Within r²SCAN+rVV10, amorphous Sb22Se78 is found to have an average Born effective charge of Sb of 2.71 e and an average Born effective charge of Se of -0.77 e.
Within r²SCAN+rVV10, amorphous SbSe₃ is found to have an average Born effective charge of Sb of 2.73 e and an average Born effective charge of Se of -0.91 e.